DFT results

Compound	Space group	Case	Functional	Remark	Result
cubic In₂Si	Fm3̄m	-	DFT-PBEsol	-	isotropic Poisson ratio (VRH) 0.459; polycrystalline longitudinal sound velocity 3.129 km/s; S-wave velocity of the polycrystalline material 0.867 km/s; θD from the mean sound velocity 101.2 K
cubic HgMg₃S₄	P4̄3m	-	DFT-PBEsol	-	isotropic Poisson ratio (VRH) 0.366; polycrystalline longitudinal sound velocity 4.762 km/s; S-wave velocity of the polycrystalline material 2.192 km/s; θD from the mean sound velocity 257.6 K
cubic CuV₃N	Pm3̄m	at the lattice parameters of Co₃CuN	hybrid DFT (HSE06)	-	isotropic Poisson ratio (VRH) 0.375; polycrystalline longitudinal sound velocity 7.964 km/s; S-wave velocity of the polycrystalline material 3.559 km/s; θD from the mean sound velocity 544.6 K
cubic Rb₂SiH₆	Fm3̄m	at the lattice parameters of Cs₂SiH₆	DFT (r2SCAN)	-	isotropic Poisson ratio (VRH) 0.160; polycrystalline longitudinal sound velocity 2.937 km/s; S-wave velocity of the polycrystalline material 1.868 km/s; θD from the mean sound velocity 236.9 K
orthorhombic PtPbO₃	Cmcm	-	DFT-PBEsol	doubtful: two programs disagree under PBEsol	isotropic Poisson ratio (VRH) 0.331; polycrystalline longitudinal sound velocity 4.090 km/s
antiperovskite Sc3InN	Pm-3m	-	hybrid DFT (HSE06)	-	isotropic Poisson ratio (VRH) 0.183; polycrystalline longitudinal sound velocity 6.918 km/s; S-wave velocity of the polycrystalline material 4.311 km/s; θD from the mean sound velocity 543.6 K
cubic In₃ScN₄	P4̄3m	-	DFT-PBEsol	-	isotropic Poisson ratio (VRH) 0.347; polycrystalline longitudinal sound velocity 5.766 km/s; S-wave velocity of the polycrystalline material 2.787 km/s; θD from the mean sound velocity 377.4 K
cubic VRbN₂	Fd3̄m	-	DFT (LDA)	-	isotropic Poisson ratio (VRH) 0.364; polycrystalline longitudinal sound velocity 6.386 km/s; S-wave velocity of the polycrystalline material 2.950 km/s; θD from the mean sound velocity 384.5 K
HfNi4Au	F-43m	-	DFT (r2SCAN)	-	isotropic Poisson ratio (VRH) 0.299; polycrystalline longitudinal sound velocity 5.097 km/s; S-wave velocity of the polycrystalline material 2.731 km/s; θD from the mean sound velocity 388.1 K
cubic NiMoNb₂	Fm3̄m	at the lattice parameters of Nb₂MoRu	hybrid DFT (HSE06)	doubtful	isotropic Poisson ratio (VRH) 0.344; polycrystalline longitudinal sound velocity 5.600 km/s; S-wave velocity of the polycrystalline material 2.734 km/s; θD from the mean sound velocity 363.2 K
cubic NiTa₇	Pm3̄	-	DFT-PBEsol	-	isotropic Poisson ratio (VRH) 0.335; polycrystalline longitudinal sound velocity 4.406 km/s; S-wave velocity of the polycrystalline material 2.197 km/s; θD from the mean sound velocity 285.1 K
Ti5Ni3	Im-3m	-	DFT-PBEsol	-	isotropic Poisson ratio (VRH) 0.417; polycrystalline longitudinal sound velocity 5.481 km/s; S-wave velocity of the polycrystalline material 2.063 km/s; θD from the mean sound velocity 291.3 K
C15 Ni₂Ca	Fd3̄m	-	DFT (r2SCAN)	-	isotropic Poisson ratio (VRH) 0.310; polycrystalline longitudinal sound velocity 5.275 km/s; S-wave velocity of the polycrystalline material 2.769 km/s; θD from the mean sound velocity 373.8 K
orthorhombic NiCoRuV	Pmmm	at the lattice parameters of VRuCoPt	DFT-PBEsol	-	isotropic Poisson ratio (VRH) 0.238; polycrystalline longitudinal sound velocity 5.656 km/s; S-wave velocity of the polycrystalline material 3.316 km/s; θD from the mean sound velocity 469.5 K
zinc-blende beryllium selenide	F4̄3m	-	DFT-PBEsol	-	isotropic Poisson ratio (VRH) 0.225; polycrystalline longitudinal sound velocity 5.916 km/s; S-wave velocity of the polycrystalline material 3.526 km/s; θD from the mean sound velocity 452.6 K
cubic Al₃ScN₄	P4̄3m	-	DFT (LDA)	-	isotropic Poisson ratio (VRH) 0.314; polycrystalline longitudinal sound velocity 9.445 km/s; S-wave velocity of the polycrystalline material 4.918 km/s; θD from the mean sound velocity 733.9 K
MgSr	Pm-3m	-	DFT-PBEsol	doubtful	isotropic Poisson ratio (VRH) 0.240
fluorite neptunia	-	-	DFT-PBEsol	-	isotropic Poisson ratio (VRH) 0.316; polycrystalline longitudinal sound velocity 5.389 km/s; S-wave velocity of the polycrystalline material 2.793 km/s; θD from the mean sound velocity 400.5 K
elpasolite CrKCs₂F₆	-	-	hybrid DFT (HSE06)	-	isotropic Poisson ratio (VRH) 0.283; polycrystalline longitudinal sound velocity 3.770 km/s; S-wave velocity of the polycrystalline material 2.075 km/s; θD from the mean sound velocity 259.5 K
cubic YbTlBr₃	Pm3̄m	at the lattice parameters of CsYbBr₃	DFT-PBEsol	-	isotropic Poisson ratio (VRH) 0.294; polycrystalline longitudinal sound velocity 2.499 km/s; S-wave velocity of the polycrystalline material 1.350 km/s; θD from the mean sound velocity 137.3 K
cubic radium oxide (RaO)	Fm3̄m	-	DFT (r2SCAN)	-	isotropic Poisson ratio (VRH) 0.295; polycrystalline longitudinal sound velocity 3.618 km/s; S-wave velocity of the polycrystalline material 1.952 km/s; θD from the mean sound velocity 226.3 K
He	Fm-3m	at 4 GPa	HSE06+D3	-	isotropic Poisson ratio (VRH) 0.331
cubic RhFeMnGe	F4̄3m	-	DFT-PBEsol	-	isotropic Poisson ratio (VRH) 0.324; polycrystalline longitudinal sound velocity 6.042 km/s; S-wave velocity of the polycrystalline material 3.084 km/s; θD from the mean sound velocity 445.5 K
rhombohedral potassium acid fluoride (KHF₂)	R3̄m	-	DFT-PBEsol	doubtful	isotropic Poisson ratio (VRH) 0.395; S-wave velocity of the polycrystalline material 1.666 km/s; θD from the mean sound velocity 218.7 K